Simulation summary

With PBEsol, we obtain for Si5C2Ge3 (Cm) a unit-cell parameter a of 6.142 angstrom, a b lattice parameter of 3.548 angstrom and a length of lattice vector c of 15.24 angstrom. With rVV10+U, we obtain for a manganese-for-silicon substitution (Mn_{Si}) in Ge4Si (I-4m2) (1 in 6) (remark: doubtful: the moment doesn't fit the electron count, so bands are partly filled on this k-mesh) a net spin magnetic moment per cell of 3.341 Bohr magnetons and a highest spin moment of any atom of 4.131 Bohr magnetons. Calculations on Al3InN4 (aluminum indium nitride) (P-43m) with PBEsol yield a volume of 11.6 Å^3/atom. With PBEsol, we obtain for BAlAsSb (11-20) (R3m) (3.9 Å film) an electron affinity χ of 4.09 eV. With PBE0@PBE, we obtain for the (010) surface of MgCdZn2Te4 (Cm) (6.6 Å film) a valence band maximum below the vacuum level of 6.17 eV. Calculations on a (100)-oriented surface of CaAg2P2 (calcium silver phosphide) (I4/mmm) (6.3 Å film) with SevenNet-l3i5 (machine-learned potential) yield a γ_surf of 0.63 J/m2. Calculations on TaMnSi4 (tantalum manganese silicide) (C2/m) with PBE yield a calculated energy gap of 0.00 eV. Calculations on antifluorite Ir2P (111) (16.1 Å film) with r2SCAN+rVV10 yield a work function of 5.12 eV. Calculations on BaCo2AsPO8 (R3) with PBE yield a formation energy from the elements of -1.74 eV atom⁻¹. Calculations on the Th-Al-Pt compound ThAl2Pt (Cmcm) with MACE-MPA-0 (machine-learned potential) yield a G_VRH of 40.20 GPa, a Young's modulus (Voigt–Reuss–Hill average) of 107.5 GPa, a highest phonon frequency at q = 0 for the cell used in the calculation of 285.3 cm⁻¹, a ν (Hill average) of 0.338, a longitudinal sound speed in the polycrystalline material of 4.075 km s⁻¹ and a transverse acoustic velocity v_T in polycrystalline form of 2.017 km s⁻¹. With TPSS, we obtain for an indium-for-tin substitution (In_{Sn}) in ζ′-Au5Sn (1 in 4) an average DOS within approximately ±0.4 eV of the Fermi level of 0.292 states/eV per atom. With PBE, we obtain for a silicon-for-aluminum substitution (Si_{Al}) (next to 6 Al, 2 Ni and 3 Pt) in Pt-Ni-Al compound PtNiAl3 (Cm) (under -0.5% of biaxial strain in the (11-20) plane, 1 in 18) (remark: doubtful: it includes the strain energy of another functional's geometry) a substitution energy of 0.49 eV. In experiments on Ge (Fd-3m), the vacancy formation energy is 2 eV (from quenched-in acceptor attributed to vacancy, quenching). With PBEsol, we obtain for a neutral lattice vacancy (V_{Ge}) in simple cubic Ge (Pm-3m) (32-atom cell, from the pure elements) (remark: doubtful) a formation energy E_f of 0.71 eV. With PBE+D3(BJ), we obtain for a two-dimensional (2D) nanosheet of HfSSe (P3m1) (5 layers) (remark: doubtful) an electron affinity χ of 5.08 eV. With PBEsol, we obtain for B substituting for C in Zr2CN (R-3m) (1 in 8) an average DOS within approximately ±0.4 eV of the Fermi level of 0.272 states/eV per atom. Calculations on a neutral silicon-on-chromium antisite (Si_{Cr}) in hexagonal CrSi2 (27-atom cell) with PBE yield a mean radial shift ⟨Δr⟩ of the defect's first neighbours (negative if inward) of 0.027 angstrom and a maximum change in position of a host atom of 0.213 angstrom.